Calculations on Ti6VO12 (space group R-3) with DFT-r2SCAN yield a bulk modulus of 197 GPa.
Calculations on La₂Mg₇ (space group P3̄m1) with r2SCAN+rVV10 yield a bulk modulus of 39 GPa.
Calculations on Co₂Sn₃Se₃ (space group R3̄) with DFT-r2SCAN yield a bulk modulus of 91 GPa.
With DFT-r2SCAN, we obtain for LiSrPd₂As₂ (space group P3̄m1) a bulk modulus of 77 GPa.
With DFT-r2SCAN, we obtain for Sc2O2(TeO3) (space group P21/c) a bulk modulus of 88 GPa.
With DFT-r2SCAN, we obtain for lisitsynite (KSi₂BO₆) a bulk modulus of 62 GPa.
Calculations on NaTl-type LiZn (space group Fd3̄m) with DFT-PBEsol yield a bulk modulus of 48 GPa.
Calculations on Mg7In2 (space group C2/m) with DFT-r2SCAN yield a bulk modulus of 44 GPa.